Computed values

| Compound | Space group | Theory | Result |
|---|---|---|---|
| Cu$_2$Sb | C2/m, No. 12 | r²SCAN+rVV10 | Fermi-level DOS projected onto Cu 3d orbitals (per eV per Cu atom) 0.10; Fermi-level DOS projected onto Sb 5s orbitals (per eV per Sb atom) 0.048; Fermi-level DOS projected onto Sb 5p orbitals (per eV per Sb atom) 0.49 |
| Pt$_6$FeMg | P4/mmm, No. 123 | r2SCAN | free-carrier plasma frequency 5.26 eV; Fermi-surface rms average of v$_F$ 4.58 ×10⁵ m/s; ρ$_0$ × λ 8.95 ×10⁻¹⁶ Ω m²; ω$_p$,min 4.94 eV; maximum Drude plasma frequency 5.41 eV; ρλ product along the best axis 8.65 ×10⁻¹⁶ Ω m² |
| Zn$_2$CaSr$_2$ | P4/mbm, No. 127 | r2SCAN | real part of the dielectric constant at a wavelength of 633 nm -11; absorptive part ε$_2$ of the complex permittivity for 633 nm light 6.6 |
| AuPb3 | I-42m | r2SCAN | unscreened free-electron (Drude) plasma energy 3.93 eV; minimum unscreened plasma energy over polarizations 3.44 eV; lowest plasmon energy ħω_pl 11.16 eV; plasmonic quality factor −ε$_1$/ε$_2$ at 633 nm 0.72; solar-weighted absorptance of an optically thick sample 24 %; daylight transmission at 10 nm thickness 15 % |
| CrMg$_{14}$CaO$_{16}$ | Pmmm, No. 47 | HSE06 | maximum absolute site-projected moment within Cr spheres 3.17 μ_B |
| V5Mo6Al | Cmmm | r2SCAN | saturation magnetization 0.14 T; degree of spin polarisation at the Fermi energy -8 % |
| Ce2PuSb2N2 | C2/m | r2SCAN | n(Pu 5f) per atom summed over filled states 5.2; occupied Pu 5f band center relative to the valence band maximum -1.18 eV; n(Sb 5s) per atom summed over filled states 1.5; occupied Sb 5s band center relative to the valence band maximum -8.85 eV; n(Sb 5p) per atom summed over filled states 3.4; occupied Sb 5p band center relative to the valence band maximum -2.01 eV |
| OsPaPO | P4/nmm, No. 129 | r2SCAN | average QTAIM atomic volume of Pa 17.4 Å3; average QTAIM atomic volume of Os 16.3 Å3; average QTAIM atomic volume of P 15.5 Å3; average QTAIM atomic volume of O 11.1 Å3 |
| PdSbTe | P21/c | r²SCAN+rVV10 | average QTAIM atomic volume of Pd 19.4 Å3; average QTAIM atomic volume of Sb 25.4 Å3; average QTAIM atomic volume of Te 29.3 Å3 |
| Ca4AsNTe | Cmcm | r²SCAN+rVV10 | Pugh's ratio B/G 1.46; speed of longitudinal sound waves 5.41 km s⁻¹; transverse elastic wave velocity v$_t$ 3.23 km s⁻¹; v$_m$ 3.58 km s⁻¹; T$_D$ 368 K; minimum lattice thermal conductivity 0.79 W m⁻¹ K⁻¹ |
| full-Heusler GaZrCo$_2$ | Fm-3m, No. 225 | r2SCAN | interband part of Im ε(ω) at a photon energy of 3 eV 19; interband part of Im ε(ω) at a photon energy of 5 eV 10 |
| TiAu4Al | Cmmm | r2SCAN | average QTAIM atomic volume of Ti 9.7 Å3; average QTAIM atomic volume of Au 20.7 Å3; average QTAIM atomic volume of Al 7.0 Å3 |
| cubic CsPbBr3 | Pm-3m | r²SCAN+rVV10 | calculated VBM–CBM gap 1.89 eV |
| C$_5$H$_{18}$B$_9$N | P-1, No. 2 | r2SCAN | r2SCAN-calculated gap in the absence of spin-orbit effects 2.96 eV |
| OsRbHBr$_6$ | P1, No. 1 | r²SCAN+rVV10 | average QTAIM atomic volume of Rb 29.4 Å3; average QTAIM atomic volume of Os 15.4 Å3; average QTAIM atomic volume of H 3.4 Å3; average QTAIM atomic volume of Br 34.5 Å3 |
| TaRhCa$_2$O$_6$ | P2$_1$/c, No. 14 | r2SCAN | electron mass 7° off the ab-plane normal 0.55 m0; effective mass of electrons along the crystallographic b axis 0.80 m0; m$_e$* at 7° from a 0.81 m0 |
| Pt7ZnBi2P2 | I4/mmm | r2SCAN | interband part of Im ε(ω) at a photon energy of 0.5 eV 88; interband part of Im ε(ω) at a photon energy of 0.75 eV 52; interband part of Im ε(ω) at a photon energy of 1 eV 37; interband part of Im ε(ω) at a photon energy of 1.25 eV 34; interband part of Im ε(ω) at a photon energy of 1.5 eV 34; interband part of Im ε(ω) at a photon energy of 2 eV 28 |
| C$_{16}$H$_{14}$Cl$_2$N$_2$O$_2$ | P-1, No. 2 | r²SCAN+rVV10 | electron effective mass at 29° from [1−10] 3.3 m0; electron effective mass at 2° from [110] 3.8 m0; conduction-band effective mass along c 46 m0 |
| Ga$_3$CuLa$_3$ | C2/m, No. 12 | r2SCAN | electronic DOS at the Fermi energy 0.55 per eV per atom |
| IrScBa$_3$O$_6$ | R-3c, No. 167 | r2SCAN | electron DOS effective mass 5.1 m0; conduction band effective density of states N$_c$ at 300 K 2.9e+20 cm⁻³; energy difference between the first and second conduction bands 0.00 eV; effective hole mass 3.3 m0; hole DOS effective mass 6.4 m0; 300 K effective density of valence-band states N$_V$ 4.1e+20 cm⁻³ |
| In$_7$Ir$_5$ | I4mm, No. 107 | r2SCAN | absorption cross section per unit volume of a small sphere in water from 400 to 700 nm 19 μm²/μm³; absorption cross section per unit volume of a small sphere in water from 700 to 1350 nm 5.3 μm²/μm³ |
| Sn$_3$Pd$_{12}$Ta | P4/mmm, No. 123 | r2SCAN | interband part of Im ε(ω) at a photon energy of 0.5 eV 43; interband part of Im ε(ω) at a photon energy of 0.75 eV 32; interband part of Im ε(ω) at a photon energy of 1 eV 39; interband part of Im ε(ω) at a photon energy of 1.25 eV 55; interband part of Im ε(ω) at a photon energy of 1.5 eV 46; interband part of Im ε(ω) at a photon energy of 2 eV 36 |
| Ce₂LiRb₃Se₆ | C2/m, monoclinic | r²SCAN+rVV10 | n(Rb 4p) per atom summed over filled states 6.0; occupied Rb 4p band center relative to the valence band maximum -10.12 eV; n(Ce 5d) per atom summed over filled states 2.1; n(Ce 4f) per atom summed over filled states 1.0; occupied Ce 4f band center relative to the valence band maximum -0.38 eV; n(Se 4p) per atom summed over filled states 4.8 |
| RhNb$_3$P$_6$O$_{24}$ | R3, No. 146 | r²SCAN shifted to the HSE06 gap | direct optical absorption onset E$_{onset}$ at 1 μm⁻¹ 3.37 eV; calculated energy difference ΔE (absorption onset minus band gap) 0.02 eV; direct optical absorption onset E$_{onset}$ at 10 μm⁻¹ 3.52 eV; absorption coefficient at 589 nm from direct transitions 0.00 per μm; limiting efficiency of a 0.5-micrometre-thick solar cell based on the direct absorption spectrum 1.9 % |
| Ga$_8$Ir$_3$Lu$_3$ | Immm, No. 71 | r2SCAN | reflectivity at 450 nm 48 %; reflectivity at 550 nm 51 %; reflectivity at 633 nm 49 %; reflectivity at 650 nm 48 % |
| W$_2$Y$_2$O$_9$ | P-1, No. 2 | r2SCAN | hull distance 42 meV atom⁻¹; cohesive energy of the solid 6.81 eV per atom; density 7.16 g/cm^3; ΔE$_f$ with SOC -2.973 eV per atom |
| MgCdS2 | P1 | HSE06 | calculated E$_g$^dir 2.97 eV; calculated E$_g$^SOC 2.97 eV |
| LiTh$_2$P$_3$O$_{12}$ | Cc, No. 9 | r2SCAN | n(Th 6d) per atom summed over filled states 1.3; occupied Th 6d band center relative to the valence band maximum -3.77 eV; n(Th 5f) per atom summed over filled states 0.5; occupied Th 5f band center relative to the valence band maximum -2.45 eV; n(P 3p) per atom summed over filled states 1.0; occupied P 3p band center relative to the valence band maximum -4.95 eV |
| TmEr$_3$Li$_4$S$_8$ | R-3m, No. 166 | r2SCAN | V/N 19.9 A^3/atom |
| AlSiP | R3m, No. 160 | r2SCAN | ab-plane effective electron mass 0.26 m0; conduction-band effective mass along c 0.92 m0 |
| K4Ce3ThSe8 | R-3m | r²SCAN+rVV10 | m(Ce) 1.11 μ_B; m(Th) 0.05 μ_B |
| GaRuNi$_2$Sc$_4$ | R-3m, No. 166 | r2SCAN | interband part of Im ε(ω) at a photon energy of 3 eV 12; interband part of Im ε(ω) at a photon energy of 5 eV 11 |